Computed values

The 119Sn nuclear gamma resonance (NGR) spectrum of SnNbP2O8 in C2/m was studied in DFT-r2SCAN, where its isomer shift against CaSnO3 or SnO2 (Sn) equals 4.61 mm/s, its quadrupole splitting (Sn) equals 0.70 mm/s, its field gradient Vzz (Sn) equals 7.39 ×10²¹ V/m² and its field gradient's asymmetry (Sn) equals 0.97.